{"compound": "pristine monoclinic ZrO2(-111)", "system": "surface Zr atom (bonded to 6 O, and to O of the adsorbate; 1.4 Å below the adsorbate-free surface's top heavy atom; one of 3 alike) beside intact adsorbed W(CO)6, coverage 0.75 × 10¹⁴ cm⁻²", "method": "HSE06 ΔSCF on r2SCAN+rVV10 geometries", "remark": "its lab check passed, but had no case like this; less sure, as electrons probably drifted into a level that the hole pulls down; less sure for a transition metal in a compound", "Zr 3d5/2 core-level shift with respect to the substrate line [eV]": 0.04}
{"compound": "clean Ir(111) surface", "system": "Zr atom (bonded to 4 N, and to 2 Ir of the surface) of intact adsorbed Zr(NEtMe)4, coverage 0.63 × 10¹⁴ cm⁻²", "method": "PBEsol ΔSCF on r2SCAN+rVV10 geometries", "remark": "not checked against measurements; less sure for a transition metal in a compound", "core-level Zr 3d5/2 binding-energy shift (relative to Zr bonded to 4 N in gaseous Zr(NEtMe)4, after adding the adsorbate-free surface's work function) [eV]": 0.68}